First-principles data

HSE06-D3(BJ)//r2SCAN+rVV10 predicts that the reaction Ti* + SiBr4(g) → [1 Si in Ti's place]* + TiBr4(g) at a top Ti atom (originally bonded to 5 O) on bare (110) surface of rutile TiO2 (surface unit cell of 1.15 nm²) (remark: not checked against measurements; sensitive to the slab's thickness) has a calculated reaction energy of the conversion reaction of -0.15 eV.